{"formula": "anatase TiO2 with 2 Al for Ti and 1 Mo for Ti in 16 formula units", "case": "lowest arrangement found, stress-free, space group P-4m2", "xc": "r2SCAN+rVV10", "remark": "not checked against measurements", "average distance from Ti to its bonded neighbors [Å]": 1.941, "length of the shortest bond to any titanium atom [Å]": 1.891, "effective CN of Ti atoms": 5.9, "largest deviation of Ti from its ideal lattice site [Å]": 0.08, "average distance from Al to its bonded neighbors [Å]": 1.905, "length of the shortest bond to any aluminum atom [Å]": 1.880}
{"formula": "rutile TiO2 with 2 Sc for Ti and 1 O vacancy in 8 formula units", "case": "lowest arrangement found, (110) film at 0% biaxial strain, space group Imm2", "xc": "r2SCAN+rVV10", "remark": "not checked against measurements; for one orientation of the dopants", "average distance from Ti to its bonded neighbors [Å]": 1.913, "length of the shortest bond to any titanium atom [Å]": 1.762, "effective CN of Ti atoms": 5.2, "largest deviation of Ti from its ideal lattice site [Å]": 0.41, "average distance from Sc to its bonded neighbors [Å]": 2.101, "length of the shortest bond to any scandium atom [Å]": 2.078}
{"formula": "a (110) superlattice of rutile TiO2 and SnO2", "case": "2 and 2 cation planes in turn, stress-free, space group P-1", "xc": "r2SCAN+rVV10", "remark": "not checked against measurements", "average distance from Ti to its bonded neighbors [Å]": 1.952, "length of the shortest bond to any titanium atom [Å]": 1.825, "effective CN of Ti atoms": 5.3, "largest deviation of Ti from its ideal lattice site [Å]": 0.22, "average distance from Sn to its bonded neighbors [Å]": 2.038, "length of the shortest bond to any tin atom [Å]": 2.021}
{"formula": "anatase TiO2", "case": "(001) film at +0.5% biaxial strain, space group I41/amd", "xc": "r2SCAN+rVV10", "remark": "not checked against measurements", "average distance from Ti to its bonded neighbors [Å]": 1.949, "length of the shortest bond to any titanium atom [Å]": 1.936, "effective CN of Ti atoms": 6, "largest deviation of Ti from its ideal lattice site [Å]": 0.00, "largest deviation of O from its ideal lattice site [Å]": 0.01}
{"formula": "RP-phase Sr₃Ti₂O₇ co-doped with 2 La at the Sr site and 2 Al at the Ti site per 2 f.u.", "case": "lowest arrangement found, stress-free, space group Cmcm", "xc": "r2SCAN+rVV10", "remark": "not checked against measurements", "average distance from Ti to its bonded neighbors [Å]": 1.944, "length of the shortest bond to any titanium atom [Å]": 1.923, "effective CN of Ti atoms": 6, "largest deviation of Ti from its ideal lattice site [Å]": 0.05, "largest deviation of O from its ideal lattice site [Å]": 0.07}
{"formula": "anatase TiO2 with 1 Ba for Ti and 2 interstitial H in 16 formula units", "case": "lowest arrangement found, stress-free, space group C2", "xc": "r2SCAN+rVV10", "remark": "not checked against measurements", "average distance from Ti to its bonded neighbors [Å]": 1.940, "length of the shortest bond to any titanium atom [Å]": 1.789, "effective CN of Ti atoms": 5.7, "largest deviation of Ti from its ideal lattice site [Å]": 0.29, "average distance from Ba to its bonded neighbors [Å]": 2.518, "length of the shortest bond to any barium atom [Å]": 2.471}
{"formula": "rutile-type TiO₂–SnO₂ superlattice with (001) interfaces", "case": "7 and 1 cation planes in turn, stress-free, space group Pmna", "xc": "r2SCAN+rVV10", "remark": "not checked against measurements", "average distance from Ti to its bonded neighbors [Å]": 1.954, "length of the shortest bond to any titanium atom [Å]": 1.899, "effective CN of Ti atoms": 5.9, "largest deviation of Ti from its ideal lattice site [Å]": 0.11, "average distance from Sn to its bonded neighbors [Å]": 2.047, "length of the shortest bond to any tin atom [Å]": 2.037}
{"formula": "anatase TiO2 with 2 Al for Ti and 1 O vacancy in 8 formula units", "case": "one quasi-random cell, stress-free, space group P-1", "xc": "r2SCAN+rVV10", "remark": "not checked against measurements; the anatase cell is partly reconstructed", "average distance from Ti to its bonded neighbors [Å]": 1.931, "effective CN of Ti atoms": 5.4, "average distance from Al to its bonded neighbors [Å]": 1.819, "effective CN of Al atoms": 4.8}
{"formula": "rutile TiO2 with 1 Ta for Ti and 1 N for O in 16 formula units", "case": "lowest arrangement found, stress-free, space group Cm", "xc": "r2SCAN+rVV10", "remark": "not checked against measurements", "average distance from Ti to its bonded neighbors [Å]": 1.958, "length of the shortest bond to any titanium atom [Å]": 1.865, "effective CN of Ti atoms": 5.9, "largest deviation of Ti from its ideal lattice site [Å]": 0.09, "average distance from Ta to its bonded neighbors [Å]": 1.975, "length of the shortest bond to any tantalum atom [Å]": 1.951}
{"formula": "anatase TiO2 with 1 Hf for Ti in 8 formula units", "case": "stress-free, space group P-42m", "xc": "r2SCAN+rVV10", "remark": "not checked against measurements", "average distance from Ti to its bonded neighbors [Å]": 1.949, "effective CN of Ti atoms": 5.9, "average distance from Hf to its bonded neighbors [Å]": 2.047, "effective CN of Hf atoms": 5.9}
{"formula": "α-PbO2-type TiO2 with 1 Ba for Ti and 1 O vacancy in 8 formula units", "case": "lowest arrangement found, stress-free, space group P1", "xc": "r2SCAN+rVV10", "remark": "not checked against measurements; the α-PbO2-type cell is probably only metastable; the α-PbO2-type cell is partly reconstructed; the α-PbO2-type cell's phonons weren't tested", "average distance from Ti to its bonded neighbors [Å]": 1.922, "effective CN of Ti atoms": 5, "average distance from Ba to its bonded neighbors [Å]": 2.657, "effective CN of Ba atoms": 8.3}
{"formula": "rutile TiO2", "case": "(101) film strained 25% of the way to the lattice of SnO2, space group P1", "xc": "r2SCAN+rVV10", "remark": "not checked against measurements; its symmetry isn't settled", "average distance from Ti to its bonded neighbors [Å]": 1.958, "length of the shortest bond to any titanium atom [Å]": 1.904, "effective CN of Ti atoms": 5.9, "largest deviation of Ti from its ideal lattice site [Å]": 0.07, "largest deviation of O from its ideal lattice site [Å]": 0.01}
{"formula": "anatase cell of 8 TiO₂ units with 1 Ga and 1 Sb occupying Ti positions", "case": "lowest-energy arrangement identified, zero stress, space group P4̄2m", "xc": "r2SCAN+rVV10", "remark": "not checked against measurements", "average distance from Ti to its bonded neighbors [Å]": 1.948, "effective CN of Ti atoms": 5.9, "average distance from Ga to its bonded neighbors [Å]": 1.960, "effective CN of Ga atoms": 5.9, "average distance from Sb to its bonded neighbors [Å]": 1.975, "effective CN of Sb atoms": 6}
{"formula": "Sn-substituted anatase TiO₂ (1 Sn on Ti sites per 8 formula units)", "case": "coherently strained (001) film, biaxial ε_∥ = -2%, P4̄2m symmetry", "xc": "r2SCAN+rVV10", "remark": "not checked against measurements; its symmetry isn't settled", "average distance from Ti to its bonded neighbors [Å]": 1.934, "length of the shortest bond to any titanium atom [Å]": 1.881, "effective CN of Ti atoms": 5.9, "largest deviation of Ti from its ideal lattice site [Å]": 0.06, "average distance from Sn to its bonded neighbors [Å]": 2.020, "length of the shortest bond to any tin atom [Å]": 1.991}
{"formula": "germanium-alloyed rutile TiO₂ containing 1 Ge in place of Ti per 8 formula units", "case": "monoclinic Cm structure, constrained to the IrO₂ lattice in the (110) film plane", "xc": "r2SCAN+rVV10", "remark": "not checked against measurements; for one orientation of the dopants", "average distance from Ti to its bonded neighbors [Å]": 1.949, "length of the shortest bond to any titanium atom [Å]": 1.854, "effective CN of Ti atoms": 5.4, "largest deviation of Ti from its ideal lattice site [Å]": 0.19, "average distance from Ge to its bonded neighbors [Å]": 1.923, "length of the shortest bond to any germanium atom [Å]": 1.893}
{"formula": "rutile TiO₂ supercell (8 formula units) with 1 Al and 1 Ta substituting for Ti atoms", "case": "lowest-energy arrangement identified, zero stress, space group Cm (No. 8)", "xc": "r2SCAN+rVV10", "remark": "not checked against measurements", "average distance from Ti to its bonded neighbors [Å]": 1.950, "length of the shortest bond to any titanium atom [Å]": 1.829, "effective CN of Ti atoms": 5.8, "largest deviation of Ti from its ideal lattice site [Å]": 0.16, "average distance from Al to its bonded neighbors [Å]": 1.919, "length of the shortest bond to any aluminum atom [Å]": 1.889}
{"formula": "tin-alloyed rutile TiO₂ containing 1 Sn in place of Ti per 8 formula units", "case": "(101) film coherently strained to IrO₂, space group P1̄", "xc": "r2SCAN+rVV10", "remark": "not checked against measurements; for one orientation of the dopants", "average distance from Ti to its bonded neighbors [Å]": 1.949, "length of the shortest bond to any titanium atom [Å]": 1.916, "effective CN of Ti atoms": 6, "largest deviation of Ti from its ideal lattice site [Å]": 0.06, "average distance from Sn to its bonded neighbors [Å]": 2.032, "length of the shortest bond to any tin atom [Å]": 2.009}
{"formula": "brookite TiO₂:Sn (1 Sn_Ti in 16 f.u.)", "case": "fully relaxed, space group P1", "xc": "r2SCAN+rVV10", "remark": "not checked against measurements; the brookite cell's phonons weren't tested", "average distance from Ti to its bonded neighbors [Å]": 1.945, "effective CN of Ti atoms": 5.8, "average distance from Sn to its bonded neighbors [Å]": 2.035, "effective CN of Sn atoms": 6}
{"formula": "α-PbO₂-type TiO₂ supercell (8 formula units) containing 2 Sc_Ti and 2 Cl_O substitutional defects", "case": "lowest-energy arrangement identified, zero stress, space group P1̄", "xc": "r2SCAN+rVV10", "remark": "not checked against measurements; the α-PbO2-type cell is partly reconstructed; the α-PbO2-type cell's phonons weren't tested", "average distance from Ti to its bonded neighbors [Å]": 1.909, "effective CN of Ti atoms": 4.8, "average distance from Sc to its bonded neighbors [Å]": 2.118, "effective CN of Sc atoms": 4.9}
{"formula": "α-PbO₂-type TiO₂ supercell of 8 formula units with 2 Ti replaced by Sc and another 1 by Mo", "case": "lowest-energy config. found, stress σ = 0, s.g. P1", "xc": "r2SCAN+rVV10", "remark": "not checked against measurements; the α-PbO2-type cell's phonons weren't tested", "average distance from Ti to its bonded neighbors [Å]": 1.930, "effective CN of Ti atoms": 5.3, "average distance from Mo to its bonded neighbors [Å]": 1.873, "effective CN of Mo atoms": 5.1, "average distance from Sc to its bonded neighbors [Å]": 2.101, "effective CN of Sc atoms": 5.7}
{"formula": "Zr-substituted anatase TiO₂ (5 Zr on Ti sites per 8 formula units)", "case": "single SQS, zero stress, space group P2", "xc": "r2SCAN+rVV10", "remark": "not checked against measurements", "average distance from Ti to its bonded neighbors [Å]": 1.967, "length of the shortest bond to any titanium atom [Å]": 1.927, "effective CN of Ti atoms": 5.9, "largest deviation of Ti from its ideal lattice site [Å]": 0.06, "average distance from Zr to its bonded neighbors [Å]": 2.079, "length of the shortest bond to any zirconium atom [Å]": 2.028}
{"formula": "α-PbO₂-type TiO₂ supercell of 8 formula units with 1 Ti replaced by Dy and another 1 by Ta", "case": "lowest-energy config. found, stress σ = 0, s.g. C2", "xc": "r2SCAN+rVV10", "remark": "not checked against measurements; the α-PbO2-type cell is partly reconstructed; the α-PbO2-type cell's phonons weren't tested", "average distance from Ti to its bonded neighbors [Å]": 1.939, "effective CN of Ti atoms": 5.5, "average distance from Ta to its bonded neighbors [Å]": 2.078, "effective CN of Ta atoms": 6.8, "average distance from Dy to its bonded neighbors [Å]": 2.286, "effective CN of Dy atoms": 7}
{"formula": "α-PbO₂-type TiO₂ supercell of 8 formula units with 1 Ti replaced by Lu and another 1 by Ta", "case": "lowest-energy config. found, stress σ = 0, s.g. C2", "xc": "r2SCAN+rVV10", "remark": "not checked against measurements; functionals give different forms of the α-PbO2-type cell; the α-PbO2-type cell's phonons weren't tested", "average distance from Ti to its bonded neighbors [Å]": 1.935, "effective CN of Ti atoms": 5.4, "average distance from Ta to its bonded neighbors [Å]": 1.988, "effective CN of Ta atoms": 5.6, "average distance from Lu to its bonded neighbors [Å]": 2.157, "effective CN of Lu atoms": 5.8}
{"formula": "anatase cell of 8 TiO₂ units with 1 Ga and 1 Ta occupying Ti positions", "case": "lowest-energy arrangement identified, zero stress, space group P4̄2m", "xc": "r2SCAN+rVV10", "remark": "not checked against measurements", "average distance from Ti to its bonded neighbors [Å]": 1.947, "length of the shortest bond to any titanium atom [Å]": 1.891, "effective CN of Ti atoms": 5.9, "largest deviation of Ti from its ideal lattice site [Å]": 0.06, "average distance from Ga to its bonded neighbors [Å]": 1.965, "length of the shortest bond to any gallium atom [Å]": 1.935}
{"formula": "a (001) superlattice of rutile TiO2 and HfO2", "case": "2 and 2 cation planes in turn, stress-free, space group I-4", "xc": "r2SCAN+rVV10", "remark": "not checked against measurements; functionals give different space groups", "average distance from Ti to its bonded neighbors [Å]": 1.968, "length of the shortest bond to any titanium atom [Å]": 1.923, "effective CN of Ti atoms": 5.9, "largest deviation of Ti from its ideal lattice site [Å]": 0.06, "average distance from Hf to its bonded neighbors [Å]": 2.071, "length of the shortest bond to any hafnium atom [Å]": 2.053}
{"formula": "Ga-doped rutile TiO₂ (3 Ga on Ti sites and 1 on interstitial sites per 12 f.u.)", "case": "lowest-energy config. found, stress σ = 0, s.g. P1", "xc": "r2SCAN+rVV10", "remark": "not checked against measurements; the rutile cell can't hold a distortion that may lower it", "average distance from Ti to its bonded neighbors [Å]": 1.939, "length of the shortest bond to any titanium atom [Å]": 1.795, "effective CN of Ti atoms": 5.4, "largest deviation of Ti from its ideal lattice site [Å]": 0.37, "average distance from Ga to its bonded neighbors [Å]": 1.969, "length of the shortest bond to any gallium atom [Å]": 1.836}
{"formula": "8-formula-unit anatase TiO₂ cell containing 1 Ca_Ti and 1 oxygen vacancy (V_O)", "case": "lowest-energy arrangement identified, zero stress, space group Cm (No. 8)", "xc": "r2SCAN+rVV10", "remark": "not checked against measurements; the anatase cell is probably only metastable", "average distance from Ti to its bonded neighbors [Å]": 1.919, "length of the shortest bond to any titanium atom [Å]": 1.785, "effective CN of Ti atoms": 5.4, "largest deviation of Ti from its ideal lattice site [Å]": 0.29, "average distance from Ca to its bonded neighbors [Å]": 2.270, "length of the shortest bond to any calcium atom [Å]": 2.168}
{"formula": "rutile TiO₂ supercell (16 formula units) with 1 Y and 1 Ta substituting for Ti atoms", "case": "lowest-energy arrangement identified, zero stress, space group Cm (No. 8)", "xc": "r2SCAN+rVV10", "remark": "not checked against measurements; the rutile cell can't hold a distortion that may lower it", "average distance from Ti to its bonded neighbors [Å]": 1.956, "length of the shortest bond to any titanium atom [Å]": 1.860, "effective CN of Ti atoms": 5.9, "largest deviation of Ti from its ideal lattice site [Å]": 0.11, "average distance from Y to its bonded neighbors [Å]": 2.186, "length of the shortest bond to any yttrium atom [Å]": 2.167}
{"formula": "anatase TiO2", "case": "(001) film clamped to the lattice of LaNiO3, space group I41/amd", "xc": "r2SCAN+rVV10", "remark": "not checked against measurements", "average distance from Ti to its bonded neighbors [Å]": 1.951, "length of the shortest bond to any titanium atom [Å]": 1.941, "effective CN of Ti atoms": 6, "largest deviation of Ti from its ideal lattice site [Å]": 0.00, "largest deviation of O from its ideal lattice site [Å]": 0.01}
{"formula": "rutile-type TiO₂", "case": "(101) film, strain ratio ε/ε_coherent = 25% on WO₂, SG P1", "xc": "r2SCAN+rVV10", "remark": "not checked against measurements; its symmetry isn't settled", "average distance from Ti to its bonded neighbors [Å]": 1.958, "length of the shortest bond to any titanium atom [Å]": 1.904, "effective CN of Ti atoms": 5.9, "largest deviation of Ti from its ideal lattice site [Å]": 0.07, "largest deviation of O from its ideal lattice site [Å]": 0.02}
{"formula": "anatase cell of 8 TiO₂ units with 1 La and 1 Sb occupying Ti positions", "case": "lowest-energy config. found, stress σ = 0, s.g. P1", "xc": "r2SCAN+rVV10", "remark": "not checked against measurements", "average distance from Ti to its bonded neighbors [Å]": 1.932, "effective CN of Ti atoms": 5.4, "average distance from La to its bonded neighbors [Å]": 2.345, "effective CN of La atoms": 5.6, "average distance from Sb to its bonded neighbors [Å]": 1.975, "effective CN of Sb atoms": 6}
{"formula": "anatase TiO2 with 6 Ge for Ti in 8 formula units", "case": "one quasi-random cell, stress-free, space group C2/m", "xc": "r2SCAN+rVV10", "remark": "not checked against measurements", "average distance from Ti to its bonded neighbors [Å]": 1.936, "length of the shortest bond to any titanium atom [Å]": 1.914, "effective CN of Ti atoms": 6, "largest deviation of Ti from its ideal lattice site [Å]": 0.02, "average distance from Ge to its bonded neighbors [Å]": 1.890, "length of the shortest bond to any germanium atom [Å]": 1.872}